Simulation summary

According to r2SCAN+rVV10, the (110) facet of orthorhombic PbYb2S4 (#62) (top layer half a layer of S, then YbS, YbS, Pb2S2, YbS, YbS and 2 S) has an outward relaxation of surface S atoms relative to the slab center of -0.27 Å.
At the r2SCAN meta-GGA level, the (101) facet of tetragonal BaAl4 (#139) (top layer half a layer of Ba, then Al) shows an outward relaxation of surface Ba atoms relative to the slab center of -0.07 Å.